First-principles data

| formula | symmetry | system | method | remark | substitution energy [eV] |
|---|---|---|---|---|---|
| Be2SnSiAs4 | I-4 | Cu substituting for Be (site 2 of 2), 1 in 10 | SevenNet-l3i5 (machine-learned potential) | - | 0.8 |
| orthorhombic CuGeO3 | - | substitutional boron on the germanium site (B_Ge), 1 in 8 | MACE-MPA-0+D3(BJ) (machine-learned potential) | not the ground state | -0.9 |
| Rb2Ag2ZrSe2Te2 | C2 | Ba substituting for Rb, 1 in 8 | HSE06 hybrid DFT | - | -0.1 |
| Ca2Cu2Y | P4/mbm | substitutional manganese on the copper site (Mn_Cu), 1 in 12 | PET-OMat-S (machine-learned potential) | - | 1.3 |
| F6NiRh | R-3 | substitutional copper on the nickel site (Cu_Ni), 1 in 4 | r2SCAN meta-GGA | - | 1.3 |
| H4IP | P4/nmm | substitutional molybdenum on the phosphorus site (Mo_P), 1 in 8 | rVV10 | - | 4.0 |
| rhombohedral BiFeO3 | R3c | substitutional manganese on the iron site (Mn_Fe), 1 in 6 | r2SCAN meta-GGA | - | -0.8 |
| Ir2Mg3Si2Zn | P3m1 | substitutional manganese on the magnesium site (Mn_Mg) (next to 4 Ir, 4 Mg and 3 Si), 1 in 12 | mBEEF | doubtful: it includes the strain energy of another functional's geometry | 0.3 |
| 2H β-GaSe | - | substitutional gold on the gallium site (Au_Ga), 1 in 16 | SCAN+rVV10 | doubtful: it includes the strain energy of another functional's geometry | 1.9 |
| Cl12Sc7 | R-3 | substitutional aluminum on the scandium site (Al_Sc) (6-fold site), 1 in 14 | r2SCAN meta-GGA | - | 3.2 |
| HfMn4V | F-43m | substitutional zirconium on the hafnium site (Zr_Hf), 1 in 4 | DFT (PBEsol) | - | 0.3 |
| Ge2Si5C5 | P3m1 | Sn substituting for Si (site 3 of 5), 1 in 20 | r2SCAN+rVV10 | - | 0.8 |